Simulation summary

Compound, Space group, System, Theory, Result
scandium carbide (Sc3C2), P-3m1, -, TM, DOS near EF (about ±0.2 eV) 0.570 states/eV per atom
yttrium hafnium zirconium nitride (Y4HfZrN6), C2/m, -, DFT-HSE06, lowest zone-center optical phonon frequency (negative if imaginary) 126.6 cm^-1
Nb5Pd, Cmmm, +2% biaxial strain in the (010) plane, DFT-r2SCAN, longest Nb bond length in the first coordination shell 3.387 angstrom; strain along the (010) plane normal -1.979 %
zincblende Si0.5Ge0.5, F-43m, under 4.5 GPa, DFT-r2SCAN, mean atomic volume 20.3 Å³ per atom